Computed values

compound  symmetry  case  method  remark  hole mass (harmonic mean over directions) [m_e]
PbSrInSbO6  F-43m  at the lattice parameters of PbSrBiSbO6  HLE17  doubtful  1.658